Computed values

According to PET-OMat-S (machine-learned potential), VWCuPt in Pmmm has an arithmetic mean of the Voigt and Reuss shear moduli of 72.74 GPa, an aggregate Young's modulus Y (VRH) of 196.6 GPa, a Poisson's ratio (Voigt–Reuss–Hill average) of 0.351, a v_L (polycrystal) of 4.674 km s⁻¹, a transverse elastic wave velocity in the polycrystal of 2.240 km s⁻¹ and an elastic Debye temperature θ_D of 310.2 K.
According to LDA (VWN), Sc4NS3 in Cmmm (constrained to the Sc4BS3 lattice) has an electronic density of states near the Fermi level (within about 0.2 eV) of 0.420 states/eV per atom.